Si5C4Ge [Cm, #8], Ga(Si) defect (site 2 of 5), 1/15 substitution | rev-vdW-DF2 (remark: doubtful: it includes the strain energy of another functional's geometry) | substitution energy: 0.25 eV
PbCdTe2 [R-3m, #166], I(Te) defect, 1/14 substitution | LDA (remark: doubtful: it includes the strain energy of another functional's geometry) | substitution energy: -0.62 eV
Al3InN4 [Pm-3m, #221], Y(In) defect, 1/4 substitution | GGA-PBE | substitution energy: -2.95 eV
L12 lanthanum tristannide, Y(La) defect, 1/8 substitution | GGA-PBE (remark: doubtful: it includes the strain energy of another functional's geometry) | substitution energy: 0.49 eV
6R-calcium disilicide, Sr(Ca) defect, 1/8 substitution | r²SCAN | substitution energy: 0.14 eV
Pb3S2Se [I4/mmm, #139], Cl(Se) defect, 1/5 substitution | LDA (remark: doubtful: it includes the strain energy of another functional's geometry) | substitution energy: -0.49 eV
K4Na4AsPCl2 [Pm, #6], Te(Cl) defect (site 2 of 2), 1/4 substitution | PET-OMAD-S (machine-learned potential) | substitution energy: 1.03 eV
ZrSiC2 [R3m], B substituting for C (next to 1 Si), under +3.6% of biaxial strain in the (0001) plane (on the ordered crystal's own axes), 1 in 14 | GGA-PBEsol | substitution energy: 2.17 eV
Ti [Cmmm], Sc substituting for Ti (14-fold site), under +3% of biaxial strain in the (10-10) plane, 1 in 36 | GGA-PBE | substitution energy: 0.06 eV
IrCuAl2 [Cmme, #67], In(Al) defect (12-fold site), +1.2% biaxial strain in the (010) plane (indexed on the ordered cell), 1 in 16 | GGA-PBEsol | substitution energy: 1.70 eV
Mo4S3Te5 [Pm, #6], Br(S) defect (site 1 of 3), 1/6 substitution | PET-MAD-S 1.6 (machine-learned potential) (remark: doubtful: it includes the strain energy of another functional's geometry) | substitution energy: 1.25 eV
LiPd2Sn [Fm-3m, #225], Au(Li) defect, 1/8 substitution | AM05 (remark: doubtful: it includes the strain energy of another functional's geometry) | substitution energy: 0.90 eV
CaPd3O4 [Pm-3n, #223], F(O) defect, 1/16 substitution | MS2 (remark: doubtful: it includes the strain energy of another functional's geometry) | substitution energy: 0.48 eV
Ba4Bi3 [I-43d, #220], Pb(Bi) defect, 1/12 substitution | TPSS (remark: doubtful: it includes the strain energy of another functional's geometry) | substitution energy: 1.23 eV
Li3Ga2 [R-3m, #166], Sn(Ga) defect, 1/14 substitution | GGA-PBEsol | substitution energy: -0.15 eV
LiRhAl2 [Fm-3m], Si substituting for Al, 1 in 16 | BLYP (remark: doubtful: it includes the strain energy of another functional's geometry) | substitution energy: 0.86 eV
Ge3Si [P6_3mc, #186], Ga(Ge) defect (next to 4 Ge), 1/24 substitution | r²SCAN (remark: doubtful: it includes the strain energy of another functional's geometry) | substitution energy: 0.13 eV
Ta2TiMoC2 [P3m1, #156], Nb(Ti) defect, 1/4 substitution | r²SCAN | substitution energy: 0.13 eV
Cu3Ge (copper germanide) [P-6m2, #187], In(Ge) defect, 1/9 substitution | PET-OMAD-S (machine-learned potential) | substitution energy: 0.52 eV
BaGe (barium monogermanide) [Cmcm, #63], Ca(Ba) defect, 1/16 substitution | LDA | substitution energy: 0.11 eV
Li3Au [Fm-3m, #225], Ga(Li) defect (next to 8 Li), 1/24 substitution | LDA (remark: doubtful: it includes the strain energy of another functional's geometry) | substitution energy: -0.40 eV
NaCl-type thorium mononitride, S(N) defect, 1/16 substitution | r²SCAN (remark: doubtful) | substitution energy: 0.09 eV
SnGeSSe [Pm, #6], In(Ge) defect (next to 3 S), 1/8 substitution | r²SCAN+rVV10 | substitution energy: -0.29 eV
SnPtS4 [P-3m1, #164], Bi(Sn) defect, doped at 1 in 4, biaxially strained by +2% in the (0001) plane | optB88-vdW | substitution energy: 1.13 eV